DFT results

- Ni2SrSb2 in I4/mmm, cell and coordinates from the r²SCAN meta-GGA: HSE06 + Boltzmann transport with a constant mean free path (remark: the same calculation in r2SCAN missed its lab check) apparent carrier concentration from the magnitude of the mean Hall coefficient at 295 K 6.60 ×10²² cm⁻³, Hall mobility per nm of mean free path at 295 K 0.657 cm²/(V s)
- gaseous SiMe(OMe)⁺, doublet, cation of: methoxo(methyl)silicon: ωB97X-D3(BJ) Hirshfeld charge of the silicon atom 0.74 e, net Hirshfeld charge on the Me ligand 0.17 e, methoxo ligand charge (Hirshfeld) 0.09 e, Hirshfeld spin density on Si 0.67, Hirshfeld spin population on the methyl ligand 0.21, Hirshfeld spin population on the methoxy ligand 0.12
- second transition state in the aqueous cleavage of the Ge-Ge bond of GeH3-GeH3 (a cluster model of germanium) by HF2⁻, 3 further explicit waters, etchant at 1 mol/L, direct path with no adduct; at this point: H transfer: B3LYP-D4/C-PCM Ge-Ge bond distance (bond to the leaving group) 3.576 Å, absolute value of the imaginary frequency 624 cm^-1
- pair of neutral Na and Mg atoms in vacuum, CM-frame energies, classical scattering off the repulsive wall of the lowest electronic state found: scalar-relativistic Hartree-Fock (remark: not checked against measurements) cross section for momentum transfer at an energy of 100 eV 2.32 Å², cross section for momentum transfer at an energy of 300 eV 1.27 Å², cross section for momentum transfer at an energy of 1000 eV 0.500 Å², cross section for momentum transfer at an energy of 3000 eV 0.199 Å²